With PBE0-D3(BJ)//ωB97X-D3(BJ), we obtain for the gas-phase dissociative electron attachment e⁻ + SiH(NMe2)3 → SiH(NMe2)2 + NMe2⁻ (remark: not checked against measurements) a thermochemical threshold energy at 0 K of 3.50 eV.
Calculations on Ir1 Si1 Ta1 (space group Pnma, no. 62) (geometry optimized at the r²SCAN level, axis convention b < a < c) with r2SCAN+SOC yield a product ρλ of resistivity and mean free path (constant mean free path, along a) of 52.7 ×10⁻¹⁶ Ω m², a product ρλ of resistivity and mean free path (constant mean free path, along b) of 41.4 ×10⁻¹⁶ Ω m², a product ρλ of resistivity and mean free path (constant mean free path, along c) of 73.9 ×10⁻¹⁶ Ω m² and a product ρλ of resistivity and mean free path (constant mean free path, from the conductivity's mean over directions) of 52.9 ×10⁻¹⁶ Ω m².
Calculations on neutral aqueous hydrolysis of SiF3–SnH3 (a cluster mimicking SiGeSn) at the Si–Sn bond (extra explicit H2O: 3, medium: pure water, mechanism: associative) with LC-ωPBE-D3(BJ)/SMD//B3LYP-D4 (remark: this method missed its lab check; in ωB97M-V/SMD it lies below a neighboring minimum, so is no barrier from that side) yield a Gibbs energy of the second transition state relative to the separated reactants (H transfer, 25 °C) of 11.8 kJ/mol.
Calculations on an adlayer of atomic H on Si-terminated MnP-type RhSi(011) (axes b < a < c) (1.58 nm² cell) with optB88-vdW//rev-vdW-DF2 (remark: not checked against measurements) yield a mean formation energy per adsorbate (24.0 per nm², against H2(g)) of 0.09 eV.
Calculations on the Si–Al complex (Si_{Hf}–Al_{Hf}) in monoclinic HfO2 (space group P2_1/c, no. 14) (net charge -1 e) with DFT-r2SCAN yield a Bader charge of O (one atom 0.9 Å from the defect's centre) of -1.55 e, a Bader charge of O (one atom 1.8 Å from the defect's centre) of -1.50 e, a Bader charge of O (one atom 2.3 Å from the defect's centre) of -1.44 e, a Bader charge of O (one atom 2.5 Å from the defect's centre) of -1.49 e, a Bader charge of O (one atom 2.6 Å from the defect's centre, the lower in value of 2 sorts there) of -1.45 e and a Bader charge of O (one atom 2.6 Å from the defect's centre, the higher in value of 2 sorts there) of -1.39 e.
With r2SCAN ΔSCF on r2SCAN+rVV10 geometries, we obtain for a Si atom (bonded to O and 3 C) of intact adsorbed SiMe3(OMe) on bare α-Al2O3(0001) (coverage 0.73 per nm²) (remark: its lab check passed, but had no case like this; at best metastable, as a reacted form is lower) a core-level Si 2p3/2 binding energy (from the vacuum level of the adsorbate-free surface, calibrated to one measured line) of 106.78 eV.
With r2SCAN+rVV10, we obtain for the reaction MoF6 → MoF6* (between the inhibitors) at a full inhibitor layer of butanal (bound by butanal → C4H7O* + ½ H2; 5.6 per nm²), less one molecule per cell, on pristine (100) surface of TiN (cell footprint 1.78 nm²) (remark: not checked against measurements) a reaction energy (from the separated reactants to the adsorbed products) of -3.92 eV.
With a mean-field microkinetic model on r2SCAN+rVV10//rev-vdW-DF2 (worse than guessing on published processes), we obtain for the RhCp(cod)/O2 thermal ALD process for Rh on Rh(111) (doses: 10 Pa for 2 s then 100 Pa for 10 s, with 5 s purges, cod: 1,5-cyclooctadiene) (remark: this model missed its lab check; the model has no sink for the precursor's carbon, so any that stays limits growth; the slab's lower magnetic state isn't used; no growth of Rh, with solid C favoured; that may be false, as this functional puts deposition too far uphill) a net Rh growth per cycle (100 °C) of 0.00 atoms/nm².
With r2SCAN+rVV10, we obtain for wurtzite Ga0.75Sc0.25N with O on 12.5% of the anion sites and compensating vacancies on 4.17% of the cation sites (stress-free, one quasi-random Ga34Sc12N42O6 cell, uniform polarization reversal through the layered hexagonal structure) (remark: this method missed its lab check; real films switch at far lower fields) an intrinsic coercive field from the path's steepest slope (forward) of 26.0 MV/cm and an intrinsic coercive field from the path's steepest slope (backward) of 25.5 MV/cm.
Calculations on C-doped InP (F-43m, 6.25% of In sites substituted, 1.2×10²¹ cm⁻³) (periodic array of neutral dopants, at the undoped r2SCAN+rVV10 lattice, site symmetry 3m, no spin-orbit coupling) with DFT-r2SCAN (remark: not checked against measurements; another form is close in energy, and other methods may prefer it) yield a shift on doping of the lowest level into which the conduction band edge splits (majority spin) of -1.222 eV, a spectral weight of the lowest level into which the conduction band edge splits (majority spin) of 7 %, a shift on doping of the second-lowest level into which the conduction band edge splits (majority spin) of -0.619 eV, a spectral weight of the second-lowest level into which the conduction band edge splits (majority spin) of 11 %, a shift on doping of the third-lowest level into which the conduction band edge splits (majority spin) of -0.415 eV and a spectral weight of the third-lowest level into which the conduction band edge splits (majority spin) of 51 %.
Calculations on the reaction O-H* + ZrCl4 → O-ZrCl3* + HCl at a full inhibitor layer of (dimethylamino)trimethylsilane (bound by SiMe3(NMe2) + H* → SiC3H9* + C2H7N; 2.8 per nm²) on amorphous SiO2 with 4.1 OH per 100 Å² of surface (1.45 nm² supercell, gas pressure 10 Pa) with transition-state theory on r2SCAN+rVV10 (remark: not checked against measurements; one patch of a glass that a learned potential made; the slab has a lower form; with estimated vibrations) yield a log10 of the net rate per site in s⁻¹, ignoring competing reactions (150 °C) of -8.4, a log10 of the net rate per site in s⁻¹, ignoring competing reactions (250 °C) of -7.1 and a log10 of the net rate per site in s⁻¹, ignoring competing reactions (350 °C) of -6.1.
Calculations on the reaction N-H* + HfCp2Cl2 → N-Hf(C5H5)2Cl* + HCl (HfCp2Cl2 = dichlorobis(cyclopentadienyl)hafnium) on AlN(0001), with NH2 on three in four of the top Al atoms and NH3 on the rest (1.00 nm² cell) with HSE06-D3(BJ)//r2SCAN+rVV10 (remark: not checked against measurements; crowded by its periodic images; the polar slab has an unscreened field) yield a reaction energy (from the separated reactants to the separated products) of 1.27 eV.
Calculations on the O–Ga complex (O_{i}–Ga_{Zn}) in Ga1 In1 O4 Zn1 (space group P2/m, no. 10) (Ga and Zn ordered in rows, charge 0, spin 1/2, about C1 symmetry, nucleus: O with 2 Ga at 1.82 to 1.88 Å and 1 Zn at 2.05 Å, 2.42 Å from the atom with the most spin) with r2SCAN on HSE06 geometries (remark: this charge is never the stable one; in a test radical the isotropic part was over 25% off the all-electron value) yield an isotropic ¹⁷O hyperfine coupling a of -25.7 MHz and an axial ¹⁷O hyperfine coupling b (A∥ = a + 2b) of -6.52 MHz.
Calculations on an excess Mg atom in non-crystalline TiO2 (in the +2 charge state, mean over the most stable site of each cell) with DFT-r2SCAN (remark: this method missed its lab check; a learned potential made the glass) yield a distance from Mg to its nearest atom of 2.01 Å.
Calculations on Zr incorporated on the Hf sublattice (Zr_{Hf}) in zircon-type HfSiO4 with DD-RSH-CAM yield an emission width at 300 K (hole capture at charge -1) of 0.74 eV.
With BEEF-vdW on rescaled rev-vdW-DF2 geometries, we obtain for Ga_Ru in Ru(10-10) (site depth 4.6 Å) (remark: the same calculation in rev-vdW-DF2 missed its lab check on pure metals) a substitution energy (Ga taken from gaseous GaH3 minus 3/2 H2, Ru returned to solid Ru) of -1.41 eV.
With transition-state theory on rev-vdW-DF2//r2SCAN+rVV10 (no better than guessing on published processes), we obtain for the initial uptake of tetrakis(dimethylamido)hafnium after the inhibitor CF3COOH (100 Pa; a layer with a one-molecule gap in each cell wherever it stays) on pristine W(110) compared with an amorphous Si3N4 surface carrying 4.3 NH2 and 4.3 NH groups per nm² (at 10 Pa precursor) (remark: this method missed its lab check on sticking probabilities; first steps on ideal surfaces, not a film's selectivity; one patch of a glass that a learned potential made; the slab has a lower form; this approach missed its lab check on selectivity; uptake on Si3N4 is rough; uptake on W(110) is rough) a log10 of the uptake rate on W(110) over that on Si3N4 (150 °C) of 12.8, a log10 of the uptake rate on W(110) over that on Si3N4 (250 °C) of 12.0 and a log10 of the uptake rate on W(110) over that on Si3N4 (350 °C) of 10.3.
With PBE0-D3(BJ)//ωB97X-D3(BJ), we obtain for the dissociation of SiH2I into SiHI and H in the gas phase (remark: not checked against measurements) a bond dissociation energy at 0 K of 2.57 eV.
Calculations on the gas-phase reaction Zn(acac)2 → Zn(acac) + acac (acac: acetylacetonato) with a collision-limit estimate on ωB97M-V//PBE0-D3(BJ) (remark: not checked against measurements) yield a log10 of an upper bound on the high-pressure rate constant in s⁻¹ (200 °C) of -24.6, a log10 of an upper bound on the high-pressure rate constant in s⁻¹ (300 °C) of -16.5 and a log10 of an upper bound on the high-pressure rate constant in s⁻¹ (400 °C) of -10.9.
With r2SCAN+rVV10, we obtain for the reaction Ti-O + H2O → Ti-OH + H-O of one molecule with one Ti-O bond in amorphous SrTiO3 network (one site selected for a low-lying product, d(Ti–O) = 1.96 Å, attacked Ti with 5 O neighbors, leaving O with 2 Ti and 1 Sr, ∠ at O = 103° and 121° from this bond) (remark: this method missed its lab check on reaction energies; a learned potential made the glass; other bonds change too; the search is unsure in glasses with a metal; the attacked bond doesn't fully break) a reaction energy (from the free gas and the empty glass, negative if favourable) of -1.39 eV.
Calculations on the Al–Os pair (neutral atoms, isolated) (Φ = V/V_C, with V_C the bare-nucleus Coulomb repulsion, lowest electronic state found) with scalar-relativistic r2SCAN (remark: not checked against measurements) yield a screening function (0.6 Å apart) of 0.0329, a screening function (0.7 Å apart) of 0.0226 and a screening function (0.8 Å apart) of 0.0159.
With transition-state theory on optB88-vdW//r2SCAN+rVV10, we obtain for the reaction [C5H7O2]* + HfCl4 → Cl* + [C5H7O2]HfCl3* at a full inhibitor layer of acetylacetone (enol) (bound by Hacac + OH* → C5H7O2* + H2O; 3.1 per nm²), less one molecule per cell, on amorphous Ta2O5 with 4.7 OH per nm² (1.27 nm² cell, gas at 10 Pa) (remark: not checked against measurements; a higher saddle may lie on the way; from a constrained structure, not a true saddle; one patch of a glass that a learned potential made; the slab has a lower form; with estimated vibrations) a log10 of the rate constant of the reaction from the adsorbed state in s⁻¹ (250 °C) of -3.1.
Calculations on Cu (space group Fm-3m, no. 225) (uniaxial tension along [111] superimposed on a constant hydrostatic tensile stress of 2 GPa, other stress components relaxed, stress and strain relative to the hydrostatic state) with DFT-r2SCAN yield a volume change (at 1% tensile strain) of 0.5 %, a volume change (at 2.5% tensile strain) of 1.3 %, a volume change (at 5% tensile strain) of 2.8 %, a volume change (at 7.5% tensile strain) of 4.4 % and a volume change (at 10% tensile strain) of 6.1 %.
Calculations on the Si knock-on in Si (space group Fd-3m, no. 227) (E_PKA = 20.6 eV, one run, T = 0 K, 144 atoms, CN = 4 (Si), initial velocity along [0.78 0.26 1], 25° off the PKA→bonded neighbor vector, impact parameter b = 0.9 Å to Si 3.7 Å ahead) with r2SCAN molecular dynamics yield a time of the highest potential energy of 101.6 fs, a distance of the struck atom from its site (at the highest potential energy) of 2.90 Å and a closest Si-Si approach in the cell of 1.64 Å.
Calculations on the asymmetric 48.6° grain boundary (2 -5 0)/(-14 -1 8) (Σ87) in bcc Mo with DFT-PBEsol (remark: not checked against measurements) yield a grain boundary energy of 2.25 J/m².
With transition-state theory on PBE0-D3(BJ), we obtain for the gas-phase reaction LaMe3 + NH3 → LaMe2(NH2) + CH4 (remark: not checked against measurements; the reactants first form a complex; the barrier from the reactants' complex may be much higher) a log10 of the rate per molecule in s⁻¹ under 100 Pa of the co-reactant (300 °C) of 6.8 and a log10 of the rate per molecule in s⁻¹ under 100 Pa of the co-reactant (400 °C) of 6.2.
With r2SCAN+rVV10, we obtain for Zr adatom on freestanding O-doped divacancy graphene with 4 O atoms substituted at the vacancy edge (remark: this method missed its lab check; a lower state that displaces an atom of the sheet isn't counted) a binding energy (at its deepest site, against the free atom, positive if bound) of 5.55 eV, an energy relative to bulk Zr (at its deepest site) of 0.41 eV and an energy relative to an adatom on the pristine sheet (at its deepest site) of -3.68 eV.
With DFT-PBEsol, we obtain for B migration by the interstitial mechanism in cubic Y2O3 (space group Ia-3) (path: the lowest for long-range travel, charge +3) (remark: a rival form or path lies close; not checked against measurements) a lowest principal value of the saddle's elastic dipole less the ground state's orientation average (positive if it expands the crystal) of -10.7 eV, a middle principal value of the saddle's elastic dipole less the ground state's orientation average (positive if it expands the crystal) of 0.1 eV and a highest principal value of the saddle's elastic dipole less the ground state's orientation average (positive if it expands the crystal) of 1.2 eV.
With DFT-r2SCAN, we obtain for S at the Mo/β-Si3N4 coincidence phase boundary, (110) plane of Mo against (0001) plane of β-Si3N4 (Γ = 1/1.05 atoms/nm², 15:2 interface supercell, twisted by 19.5°, Si3N4 lattice strained 3.6% and 1.5%) (remark: not checked against measurements; an idealized interface, with no sites tried inside the Si3N4; the fracture surfaces are metastable) a free-surface segregation energy from a substitutional site in bulk Mo (negative if bound) (solute on the Mo fracture surface) of -4.70 eV.
With rev-vdW-DF2, we obtain for an adlayer of atomic P on Al/Rh-terminated RhAl(110) (1.01 nm² cell) a work function (7.9 per nm²) of 5.00 eV, a mean Bader charge per adsorbate (7.9 per nm²) of -0.17 e, a work function (9.9 per nm²) of 5.15 eV, a mean Bader charge per adsorbate (9.9 per nm²) of -0.27 e, a work function (11.9 per nm²) of 4.91 eV and a mean Bader charge per adsorbate (11.9 per nm²) of -0.23 e.
With scalar-relativistic ωB97M-V, we obtain for the Mg–Bi pair (neutral atoms, isolated) (energies in the center-of-mass system, collision at zero impact parameter, lowest state found) (remark: not checked against measurements; lacks spin-orbit coupling, which matters here) a distance of closest approach (at 1 eV) of 2.205 Å, a distance of closest approach (at 3 eV) of 1.987 Å, a distance of closest approach (at 10 eV) of 1.683 Å, a distance of closest approach (at 30 eV) of 1.375 Å and a distance of closest approach (at 100 eV) of 1.065 Å.
With HSE06 on r2SCAN+rVV10 geometries, we obtain for a bilayer of MoSSe (S-Mo-Se from the bottom) in AbA BaB stacking (sites lettered from the bottom, anions in capitals) (remark: not checked against measurements) a valence band maximum relative to the vacuum above (at Γ) of -4.864 eV, a share of the valence band maximum on layer 1 from the bottom of 83 %, a share of the valence band maximum on layer 2 from the bottom of 17 %, a conduction band minimum relative to the vacuum above (at K) of -3.632 eV, a share of the conduction band minimum on layer 1 from the bottom of 0.00 % and a share of the conduction band minimum on layer 2 from the bottom of 100 %.